Computed values

Task: estimate the HSE06 result for a complex of chlorine substituting for carbon and a silicon antisite on the carbon site in 4H-SiC (space group No. 186) (4H polytype, charge +2, spin 1/2, on the hexagonal site of C and the quasi-cubic site of C, about Cs symmetry, nucleus: C with 4 Si at 1.87 to 1.89 Å, 4.38 Å from the atom with the most spin).
Answer: ¹³C hyperfine tensor eigenvalue with the smallest absolute value 22.9 MHz, ¹³C hyperfine tensor eigenvalue with the second-largest absolute value 23.0 MHz, largest-magnitude principal value of the ¹³C hyperfine tensor 27.8 MHz and core-polarization correction to the ¹³C Fermi-contact hyperfine coupling -1.13 MHz